DFT results

crystal & case & method & remark & site-projected s spin magnetisation (PAW sphere) [electrons] & p-orbital spin population in the atom's PAW sphere [electrons] & net spin of d character in the atom's projector augmented-wave sphere [electrons] \\
\hline
amorphous In-Ga-Zn-O (In:Ga:Zn = 1:3:2) & Zn atom (neighbours O at 1.97, 1.97, 2.01 and 2.10 Å; nearest metal Ga at 3.11 Å; 3.7 Å from the defect) at an O vacancy with one H 3.9 Å away (charge 0; as H on metal; the missing O was bonded to 2 Ga and 1 Zn; the metals nearest to the vacant site are Zn at 1.4 Å, Ga at 1.9 Å, Ga at 2.3 Å, Zn at 3.1 Å and Zn at 3.7 Å) & HSE06 on r2SCAN geometries & a learned potential made the glass; this form is never the stable one in HSE06 & 0.003 & 0.003 & 0.002 \\